Simulation summary

| formula | symmetry | method | net moment [μB per atom] |
|---|---|---|---|
| Sr2BiV3O11 | P-1 | r2SCAN+U | 0.00 |